Computed values

## cubic La2O3 in #206, point defect Pt(i)
r²SCAN results
remark: the guest may have taken a host atom's site
minimum Pt–La interatomic distance in charge state -2: 2.66 Å